sapphire (aluminum(III) oxide), N–Mg complex (NO–MgAl), charge 0, spin 1, about C1 symmetry, nucleus: O with 3 Al at 1.83 to 1.94 Å and 1 Mg at 2.07 Å, 2.7 Å from the atom with the most spin by DD-PBE0 on HSE06 geometries (remark: the sign means little, as η is near 1) => e²qQ/h for ¹⁷O 2.49 MHz